{"formula": "Ca(BrO3)2·H2O", "sg": "P21/c", "xc": "r2SCAN", "volume [Å^3/atom]": 12.9}
{"formula": "Sc5GaS4", "sg": "I4/m", "xc": "r2SCAN", "volume [Å^3/atom]": 18.4}